First-principles data

rock-salt SiC by BLYP (remark: doubtful: it includes the strain energy of another functional's geometry) => energy relative to the R3m phase 978.2 meV/atom